Computed values

compound & space group & functional & result \\
\hline
tetragonal SbTeTh & P4/nmm & r2SCAN+rVV10 & V/N 30 Å³/atom \\
Ti2Ag2Al & I4/mmm & r2SCAN, from the optical spectrum & ωp,intra 3.56 eV \\
orthorhombic tantalum vanadium oxide TaVO5 & Pnma & the static χ⁽²⁾, static, by perturbation theory & zero-frequency NLO coefficient d for co-polarized fields, maximized over direction 0.00 pm/V; d_powder(ω = 0) 0.00 pm/V \\
NiAs-type titanium monoarsenide & P63/mmc & GGA-PBEsol & resistivity ρ at 300 K 37 micro-ohm cm \\